Computed values

RPBE predicts that F segregated at the Σ5 (210)[001] symmetric tilt grain boundary in fcc Ir (Γ = 1/0.83 atoms/nm²) (remark: the same calculation in r2SCAN missed its lab check) has a minimum segregation energy over all sites, relative to a substitutional site in bulk Ir (negative if bound) of -1.34 eV.

HSE06 ΔSCF on r2SCAN+rVV10 geometries gives a surface O atom (bonded to 3 Hf, and to Hf of the adsorbate; 3.7 Å below the adsorbate-free surface's top heavy atom; one of 2 alike) beside intact adsorbed HfF4 on amorphous HfO$_{2}$ with 6.7 OH groups/nm² (coverage 0.84 × 10¹⁴ cm⁻²) (remark: its lab check passed, but had no case like this; one small patch, and a learned potential made the glass) an O 1s binding energy (referenced to the vacuum level of the adsorbate-free surface, calibrated to one measured line) of 535.00 eV and an O 1s relative binding energy (substrate line set to zero) of 0.65 eV.

ωB97M-V//ωB97X-D3(BJ) predicts that the gas-phase dissociative electron attachment e⁻ + MnF3 → MnF2⁻ + F (remark: not checked against measurements) has a 0 K thermochemical threshold energy of 1.91 eV.

DD-RSH-CAM gives interstitial Si in BN in F-43m (remark: a lower state may be missing; the guest may have taken a host atom's site; this method missed its lab check) a lowest stable charge state of 0.00 e.

r2SCAN+rVV10 predicts that a free-standing (101) film of 8 cation layers cut from polar orthorhombic (Pca21) ZrO2 (polar axis c, with 1 × (O replaced by NH) on each face per 37 Å² cell) (remark: not checked against measurements; includes the effect of the field from its faces' net charge; it may have no barrier to the lower form; only metastable) has a surface excess energy per unit area, averaged over the top and bottom surfaces and referenced to the crystal and free NH$_{3}$ and H$_{2}$O at 0 K of 2.591 J/m2, an E$_{form}$ referenced to monoclinic P21/c bulk and free molecular NH$_{3}$ and H$_{2}$O at 0 K of 784.5 meV per cation, a substitution energy relative to the clean slab, per O replaced by NH, with NH$_{3}$ as reactant and H$_{2}$O as by-product (negative if exothermic) of 1.037 eV and an energy relative to the most stable structure found for this film of 53 meV per cation.

B3LYP-D4/C-PCM predicts that the first intermediate in the aqueous cleavage of the Si-O bond of SiF3-OSiF3 (a cluster model of SiO2) by acid hydrolysis with H3O⁺ (3 further explicit waters, etchant at 1 mol/L, associative path; at this point: adduct) has a Si(central)–O(leaving) bond length of 1.644 Å.

transition-state theory on rev-vdW-DF2//r2SCAN+rVV10 predicts that the etch step (*O)Si(CH3)3 + HI(g) → (*O)SiI(CH3)2 + CH4(g) (HI replacing CH3) on TMS-capped α-cristobalite SiO$_{2}$(101) (2.4 OTMS/nm², 2.4 OH/nm²) (1.63 nm² surface cell) (remark: r2SCAN+rVV10 missed its lab check on barriers) has a log10 r (r in s⁻¹ per free site) from the gas phase at 1 Torr, 25 °C of -20.2, a log10 r (r in s⁻¹ per free site) from the gas phase at 1 Torr, 250 °C of -10.8, a log10 r (r in s⁻¹ per free site) from the gas phase at 1 Torr, 600 °C of -5.7 and a log10 of the unimolecular rate constant in s⁻¹ at 25 °C, adsorbed state to transition state of -12.7.

rev-vdW-DF2 gives the reaction CCHCHCHC* → CHCHCHC* + C* on Ru(0001) precovered with 3.9 N per nm² (1.02 nm² cell) (remark: not checked against measurements; the layer rearranges into a higher form than its reference, and a lower one may exist; the search may have missed a lower arrangement of the layer) a reaction energy relative to isolated adsorbed species, without coadsorbate interactions of 1.09 eV.

PBE0-D3(BJ)//ωB97X-D3(BJ) predicts that the gas-phase dissociative electron attachment e⁻ + BCl2(dmae) → BCl2⁻ + dmae (dmae: 2-dimethylaminoethoxo) (remark: not checked against measurements) has a 0 K thermochemical threshold energy of 4.89 eV.

HSE06 on r2SCAN geometries gives an O atom (bonded to 2 In, 1 Ga and 1 Zn; 2.87 Å from the defect) at an O vacancy holding two H (charge +2; as one H on metal and a hydroxyl; the missing O was bonded to 2 In and 1 Ga; nearest metals Ga at 1.9 Å, In at 2.0 Å, In at 2.3 Å, Ga at 3.3 Å and Zn at 3.6 Å) in a-InGaZnO$_{4}$ (cooling rate 3 K/ps) (remark: such values missed their lab check; a learned potential made the glass) a ¹⁷O quadrupolar coupling constant C_Q of 2.66 MHz.

HSE06 + Boltzmann transport with a constant mean free path gives Li1 Mg1 Pd1 Sb1 in F$\bar{4}$3m (after r2SCAN structural relaxation) (remark: not checked against measurements; the lattice has imaginary phonons at 295 K in one or more functionals) a [ρ(B) − ρ(0)]/ρ(0) (orbital, B ⊥ J, mean of three axes, Bλ = 100 T nm) of 3.4 %, a [ρ(B) − ρ(0)]/ρ(0) (orbital, B ⊥ J, mean of three axes, Bλ = 1000 T nm) of 120 %, an ordinary (orbital) longitudinal magnetoresistance averaged over three axes at a field–mean-free-path product of 100 T nm of 2.7 % and an ordinary (orbital) longitudinal magnetoresistance averaged over three axes at a field–mean-free-path product of 1000 T nm of 33 %.

a collision-limit estimate on r2SCAN-D4//PBE0-D3(BJ) predicts that the gas-phase reaction [Bi(OiPr)3]2 → 2 Bi(OiPr)3 (remark: not checked against measurements) has a log₁₀ of the upper-bound high-pressure-limit rate coefficient in s⁻¹ at 200 °C of 11.3 and a log₁₀ of the upper-bound high-pressure-limit rate coefficient in s⁻¹ at 300 °C of 12.8.

PBE0-D3(BJ)//ωB97X-D3(BJ) predicts that the gas-phase dissociative ionization e⁻ + BCl(NEt2) → BCl⁺ + NEt2 + 2 e⁻ (remark: not checked against measurements) has a 0 K thermochemical threshold energy of 13.55 eV.

RPBE//rev-vdW-DF2 gives the elementary step MoOCl$_{3}$* + * → MoOCl$_{2}$* + Cl* on Mo$_{3}$Si(110) with Si termination (remark: this method puts whole depositions too far uphill) a reaction energy relative to isolated adsorbed species, without coadsorbate interactions of -0.49 eV.

r2SCAN on HSE06 geometries predicts that a vacancy of Si in beta-Si3N4 in P63/m (charge -1, spin 1/2, about C1 symmetry) has a sum of N atomic spin populations of 0.99 electrons and a sum of Si atomic spin populations of 0.01 electrons.

RPBE on rescaled rev-vdW-DF2 geometries gives the W_Si defect 3.0 Å beneath the Co/Si-terminated (100) surface of CoSi (remark: the same calculation in rev-vdW-DF2 missed its lab check on pure metals; the clean slab may be magnetic) a ΔE$_{sub}$ (W from W(s), Si to Si(s)) of 2.04 eV.

DFT (r2SCAN) gives a Ga atom (bonded to 4 O; 3.58 Å from the defect) at an O vacancy holding one H (charge -1; as H on metal; the missing O was bonded to 2 Ga and 2 Zn; nearest metals Ga at 1.1 Å, Ga at 1.7 Å, Zn at 2.5 Å, Ga at 3.2 Å and Zn at 3.4 Å) in a-Ga-Zn-O (cation ratio Ga:Zn = 2:1) (remark: such values missed their lab check; a learned potential made the glass; metals trap two of the electrons, and in HSE06 such forms are almost never as stable as charge +1; includes a lasting rearrangement of the glass) a C_Q(⁷¹Ga) of 22.6 MHz and a quadrupolar asymmetry of 0.14.

LAK on r2SCAN geometries predicts that an In atom (neighbours O at 2.11, 2.11, 2.17, 2.19, 2.26 and 2.57 Å; nearest metal Ga at 3.29 Å; 5.13 Å from the defect) at an O vacancy (charge +1; the missing O was bonded to 1 Ga and 2 Zn; nearest metals Ga at 1.8 Å, Zn at 2.0 Å, Zn at 2.3 Å, Ga at 3.2 Å and Ga at 3.5 Å) in amorphous InGaZnO_x (In/Ga/Zn molar ratio 1/4/1) (remark: not checked against measurements; a learned potential made the glass; the isotropic part lacks core polarization; this form is never the stable one in HSE06) has a ¹¹⁵In isotropic hyperfine coupling constant of 82.0 MHz, an A$_{min}$(¹¹⁵In) (hyperfine principal value of smallest magnitude) of 80.0 MHz, a ¹¹⁵In A-tensor principal value (middle by absolute value) of 80.0 MHz and a largest-magnitude principal value of the ¹¹⁵In hyperfine tensor of 87.0 MHz.

hybrid DFT (HSE06) gives a Nb-on-Si substitution in zincblende Si$_{0.5}$Ge$_{0.5}$ in F$\bar{4}$3m (chemically ordered alloy, total spin moment of 1 μ_B in the 0 charge state and 2 μ_B in the -1 charge state) (remark: such values missed their lab check) a full width at half maximum of the emission band at 0 K for electron capture at charge 0 of 0.06 eV and a spectral width of the emission at T = 0 K (h⁺ capture, initial q = -1) of 0.06 eV.

unimolecular rate theory on PBE0-D3(BJ) gives gaseous Si(CH3)3(OH) (10 Pa in 100 Pa of N2) (remark: the same calculation in ωB97M-V missed its lab check on main-group rates; faster routes may be missing) a log10(k$_{tot}$/s⁻¹) for one-step unimolecular decomposition at 100 °C of -22.4, a log10(k$_{tot}$/s⁻¹) for one-step unimolecular decomposition at 200 °C of -15.0, a log10(k$_{tot}$/s⁻¹) for one-step unimolecular decomposition at 300 °C of -10.1, a log10(k$_{tot}$/s⁻¹) for one-step unimolecular decomposition at 400 °C of -6.7 and a T(k$_{tot}$ = 0.01 s⁻¹) for one-step unimolecular decomposition of 610 °C.

optB88-vdW//rev-vdW-DF2 gives the reaction CHNH2* → CHNH* + H* on N/Ti-terminated TiN(100) (remark: not checked against measurements) a reaction energy relative to isolated adsorbed species, without coadsorbate interactions of 0.08 eV.

PBE0-D3(BJ) gives gaseous As(NH2)3 a permanent dipole moment of 0.97 D, an energy of the highest occupied molecular orbital of -6.66 eV, a calculated HOMO–LUMO gap of 6.39 eV, an E$_{ZPVE}$ of 206.6 kJ/mol, a S°_298 of 329 J/(mol K) and a harmonic IR peak position of the most intense band of 529 cm^-1.

ωB97M-V//ωB97X-D3(BJ) gives the reactant complex of the gas-phase oxidative addition Ir(MeCp) + HI → IrH(MeCp)I (spin triplet) (remark: not checked against measurements; strong spin-orbit coupling is left out) a relative enthalpy at 298 K (vs. separated reactants) of -119.1 kJ/mol.

rev-vdW-DF2 gives the reaction MoO2I2* → MoOI2* + O* on Mo(110) (remark: this method missed its lab check; it probably has a faster way to split) an energy barrier for the surface reaction from the adsorbed initial state of 0.42 eV and a transition-state energy relative to the gas-phase reactant of -5.86 eV.